Calculated properties

compound; space group; case; functional; result
B₂PN; P4̄m2; Si incorporated on the B sublattice, dopant: Si, 25%; DFT (PBE); calculated ε(lowest unoccupied) − ε(highest occupied) 0.000 eV
GaP (gallium monophosphide); R3̄m; neutral Ga antisite on the P site, periodic cell with 28 atoms; DFT (PBEsol); "total magnetization of the cell 0.001 μB; maximum local spin moment 0.000 μB"
AuAg; R-3m; (11-20) surface, 8.8 Å film; PW91; D(E) averaged from about 0.2 eV below to about 0.2 eV above EF 0.322 states/eV per atom
B20 nickel monosilicide(001) surface; -; 11.2 Å thick film; DFT (PBEsol); "mean nearest-neighbour distance 2.311 Å; slab thickness d between the centres of the outermost atoms 9.864 Å; min. internuclear distance 2.250 Å"